DFT results

## bare (111)-oriented iridium surface, surface Ir atom (bonded to H and 9 Ir; 0.1 Å above the adsorbate-free surface's top heavy atom) beside intact adsorbed AlHMe2, coverage 0.98 × 10¹⁴ cm⁻²
r2SCAN+rVV10 results
remark: at best metastable, as a reacted form is lower
iridium–hydrogen bond length: 1.99 angstrom
lower end of the Ir–Ir bond-length range: 2.70 angstrom
longest Ir–Ir bond length: 2.74 angstrom